We ran r2SCAN+rVV10 on C8H9N3O2 (P-1) and found that its mean Bader charge on carbon atoms is 0.69 e, its mean Bader charge on hydrogen atoms is 0.08 e, its mean Bader charge on oxygen atoms is -1.16 e and its mean Bader charge on nitrogen atoms is -1.31 e.
We ran DFT (r2SCAN) on G-La2Si2O7 (P2_1/c) and found that its mean Bader charge on lanthanum atoms is 2.26 e, its mean Bader charge on silicon atoms is 3.31 e and its mean Bader charge on oxygen atoms is -1.59 e.